Simulation summary

| Compound | Symmetry | System | Method | Remark | Result |
|---|---|---|---|---|---|
| zinc-blende CdTe | - | shear strain of +1.5% between the [110] and [001] directions | DFT-PBEsol | - | total energy per atom referenced to zero strain 0.476 meV per atom; shear stress σs 0.296 GPa |
| monoclinic Sn₂Cd₂S₃Se | Cm, No. 8 | - | N12 | - | average volume per atom 24.7 Å3/atom |
| orthorhombic Ta₂WNbSi₄ | Pmm2, No. 25 | - | DFT-PBEsol | doubtful: it relaxed to a cell whose proportions differ from the given one's by over 8% | formation energy from the elements -0.30 eV atom⁻¹ |
| HfTiN2 | Pmma | - | PET-OMAD-S (machine-learned potential) | - | Voigt–Reuss–Hill shear modulus 150.3 GPa; modulus of elasticity (Hill average) 375.6 GPa; VRH Poisson's ratio 0.249; longitudinal sound velocity vl (polycrystalline) 6.661 km s⁻¹; speed of sound (shear waves, polycrystal) 3.850 km s⁻¹; Debye characteristic temperature from elastic data 582.7 K |